DFT results

α-NbPd₃(1 0 0) surface, 5.8 Å thick; GGA-PBE (remark: doubtful: it includes the strain energy of another functional's geometry); surface energy γ 2.06 J m⁻²
CoZn (P-6m2), (11-20) surface, 5.1 Å film; GGA-PBEsol; surface energy γ 1.77 J m⁻²
Co₂Cu(1 1 0) surface (I4/mmm), 5.4 Å thick; EAM (force field); surface energy γ 1.90 J m⁻²
Au₃AgIn(112̄0) surface (P3m1), 9.2 Å thick; PET-MAD-S 1.6 (machine-learned potential); surface energy γ 0.74 J m⁻²
AgCuAl(1 0 0) surface (C2/m), 13.1 Å thick; PET-OMat-S (machine-learned potential); surface energy γ 1.11 J m⁻²
ordered W₀.₂₅Mo₀.₇₅(1 1 0) surface (Cmme), 6.5 Å thick; EAM (force field); surface energy γ 2.65 J m⁻²
LiBiO₃(112̄0) surface (R3̄c), 5.5 Å thick; GGA-PBE; surface energy γ 0.89 J m⁻²
orthorhombic ZnSb (Pbca), (100) surface, 9.4 Å film; LAK (remark: doubtful: it includes the strain energy of another functional's geometry); surface energy γ 0.32 J m⁻²